Calculated properties

Within DFT (PBEsol), Rb₃KCu₂As₂ (Pm) is found to have a formation energy of -0.3 eV per atom.
Within r²SCAN+rVV10, Pb₄SnS₃Te₂ (R3m) is found to have a formation energy of -0.6 eV per atom.
Within r2SCAN meta-GGA, TaMoAuAl₅ (Pmm2) is found to have a formation energy of -0.3 eV per atom.
Within PET-OMat-S (machine-learned potential), CoRh (Pnma) is found to have a formation energy of 0.0 eV per atom.
Bi₂OS₂ (P4/nmm) was studied in MACE-MPA-0+D3(BJ) (machine-learned potential), where its formation energy equals -0.9 eV per atom.
SeS₂ (Pa3̄) was studied in rev-vdW-DF2, where its formation energy equals 0.4 eV per atom.
BaCaCu₈Sb₄ (C2/m) was studied in HSE06 hybrid DFT (remark: doubtful: it includes the strain energy of another functional's geometry), where its formation energy equals -0.3 eV per atom.
HfSn₃TeS₇ (Pm) was studied in rev-vdW-DF2, where its formation energy equals -0.7 eV per atom.